Simulation summary

At the DFT-r2SCAN level, GaIr2O6 in P42/mnm shows a lowest optical phonon frequency at Γ of 120 cm^-1 and a highest Γ-point phonon frequency without LO–TO splitting of 796 cm^-1.
At the DFT-r2SCAN level, PdPt2Zn8 in Immm, #71 shows a lowest optical phonon frequency at Γ of 31 cm^-1 and a highest Γ-point phonon frequency without LO–TO splitting of 209 cm^-1.
At the DFT-r2SCAN level, YAu3Ga2 in Pnma, #62 shows a lowest optical phonon frequency at Γ of 4 cm^-1 and a highest Γ-point phonon frequency without LO–TO splitting of 248 cm^-1.
According to r2SCAN+U, CoMn2O4 in I41/amd has a lowest optical phonon frequency at Γ of 129 cm^-1.